First-principles data

Task: estimate the ωB97M-V//r2SCAN+rVV10 result for the reaction MoCl4* + H2 → MoHCl3* + HCl on hydroxylated monoclinic ZrO2(-111), with 4.5 bridging OH per nm², carrying the product of MoCl5 → MoCl4* + Cl* (1.33 nm² of surface per supercell) (remark: not checked against measurements; an unconfirmed saddle; the precursor's own reaction is doubtful; the reference surface relaxed to a lower form).
Answer: activation barrier relative to the adsorbed state 1.82 eV and ΔE‡ relative to the separated reactants 1.68 eV

Task: estimate the ωB97M-V without VV10//ωB97X-D3(BJ) result for gaseous IrCp(N2) (name: (cyclopentadienyl)(dinitrogen)iridium) (remark: not checked against measurements).
Answer: average static electronic dipole polarizability 16.6 Å3